DFT results

| compound | symmetry | case | theory | result |
|---|---|---|---|---|
| Ag2CuSn | P21/m | under biaxial strain of +1.2% in the (001) plane | DFT-PBE | maximum distance from Sn to its first-shell neighbors 3.194 angstrom; relative change in the (001) interplanar spacing -2.065 % |
| PdAuSn8 | C222 | under biaxial strain of +1% in the (001) plane | DFT-PBE | maximum distance from Sn to its first-shell neighbors 3.115 angstrom; relative change in the (001) interplanar spacing -0.941 % |
| Ag5CuSn2 | Pm | uniaxially strained by -3% along [100] | DFT-PBE | maximum distance from Sn to its first-shell neighbors 3.188 angstrom; average Poisson strain 1.245 % |
| SnSi7 | Cm | uniaxially strained by +3% along [100] | DFT-r2SCAN | maximum distance from Sn to its first-shell neighbors 2.580 angstrom; average Poisson strain -0.645 % |
| SnSi3CGe3 | Pmm2 | under biaxial strain of -3.6% in the (001) plane | DFT-r2SCAN | maximum distance from Sn to its first-shell neighbors 2.559 angstrom; relative change in the (001) interplanar spacing 2.598 % |
| Sn2Pt2S7Se | Cm | uniaxially strained by -2% along [010] | DFT-PBE | maximum distance from Sn to its first-shell neighbors 2.704 angstrom; average Poisson strain 0.495 % |
| Ag3Zn3CdSn | Pmm2 | +1.6% biaxial strain in the (100) plane | DFT-PBEsol | maximum distance from Sn to its first-shell neighbors 3.356 angstrom; relative change in the (100) interplanar spacing -2.527 % |
| SnGe9 | Imm2 | under biaxial strain of -1% in the (100) plane | DFT-r2SCAN | maximum distance from Sn to its first-shell neighbors 2.614 angstrom; relative change in the (100) interplanar spacing 0.454 % |